Calculated properties

1. ordered SnS1.5Te0.5 in #5: AM05 calculated band gap 1.45 eV
2. ordered GaAs0.5P0.5 in #115, 2/2 SL: GFN1-xTB (tight binding) volume 23.2 Å³/atom
3. Co2Ge2NiPtSi2 in #25, 1/1 SL: SCAN net magnetic moment 0.13 μB/atom
4. CuMgO2 in #187: GGA-PBEsol volume 10.8 Å³/atom
5. InAlO3 in Cm: revPBE volume 12.1 Å³/atom
6. SeSnTe, nanosheet, 2L, θ = 180°, Te atop Se: r²SCAN+D3(BJ) density of states within about 0.2 eV of the Fermi level 0.315 states/eV per atom
7. MoSeTe, nanosheet: HSE (remark: doubtful) ionization energy 5.12 eV
8. AgCl2Na in #59, 2/2 SL: r²SCAN (remark: doubtful) hole mass (harmonic mean over directions) 1.288 m_e
9. NaLaTiSnO6 in P4/mmm, 2 + 2 superlattice: GGA-PBEsol formation energy -2.67 eV/atom
10. SbSnTa6 in #200, 1/1 SL: PW91 calculated band gap 0.00 eV
11. ordered AlAs0.5P0.5 in #160, 2/2 SL: GFN1-xTB (tight binding) shear modulus (Hill average) 32.63 GPa, Young's modulus (Hill average) 84.45 GPa, Poisson's ratio (Hill average) 0.294, Vickers hardness (empirical estimate) 4.927 GPa, longitudinal speed of sound in a polycrystal 6.020 km/s, transverse speed of sound in a polycrystal 3.252 km/s
12. B2CoFe in #31: GGA-PBEsol density of states within about 0.4 eV of the Fermi level 0.687 states/eV per atom, spin polarisation near the Fermi level -48.87 %, largest spin moment on one atom 1.210 μB
13. PtSe2, nanosheet, parallel-stacked bilayer, Se on top of Se: PBE+D3(BJ) calculated smallest direct gap 1.005 eV
14. BaSrCuO2Te in P4mm, 1 + 1 superlattice: r²SCAN+D3(BJ) density of states within about 0.4 eV of the Fermi level 0.275 states/eV per atom
15. Al4AsP2Sb in #8: PBE+D3 calculated band gap 0.75 eV
16. layered hexagonal AlN: GLLB-SC mean electron effective mass 0.33 m_e
17. InSc2 in #194: GGA-PBE volume 23.1 Å³/atom
18. orthorhombic S2Si: PBE+D3(BJ) hole mass (harmonic mean over directions) 1.487 m_e
19. N2OSiZr in #9: GGA-PBE mean distance from Zr to its 5 nearest neighbours 2.157 Å
20. Se4SnV in #10: r²SCAN net magnetic moment 0.18 μB/atom
21. Zr2SO in P-6m2: GGA-PBEsol volume 14.6 Å³/atom
22. ordered Sn0.25Si0.25Ge0.5 in #115: PET-MAD-S 1.6 (machine-learned potential) volume 24.9 Å³/atom
23. NbO4Y in #119: GGA-PBE (remark: doubtful: it includes the strain energy of another functional's geometry) formation energy -3.05 eV/atom
24. MoN2Ti in #187: PET-OMat-S (machine-learned potential) formation energy -1.09 eV/atom
25. ordered Sn0.5Si0.25Ge0.25 in #10, 1/1 SL: r²SCAN formation energy 0.19 eV/atom
26. GaSe, nanosheet: r²SCAN+D3(BJ) calculated band gap 2.57 eV
27. GeSeSnTe in #26: DFT-LDA (remark: doubtful: it includes the strain energy of another functional's geometry) formation energy -0.17 eV/atom
28. NbO8TaY2 in #3, 1/1 SL: GGA-PBE hole mass (harmonic mean over directions) 1.814 m_e
29. Tl2TeCl6 in Fm-3m: DFT-LDA lattice constant a 9.709 Å, density 5.436 g/cm³, mean distance to the nearest neighbour 2.712 Å, mean distance from Tl to its 12 nearest neighbours 3.434 Å; vs experiment: a = 10.13 Å (K2PtCl6 type (J1_1))
30. WS2 in P63/mmc: GGA-PBE mean electron effective mass 0.50 m_e
31. CdMg2O4Zn in #115, 1/1 SL: GGA-PBEsol mean electron effective mass 0.24 m_e
32. MoS2, sheet, two layers, turned 180°, S over a hollow: WC electron affinity 4.22 eV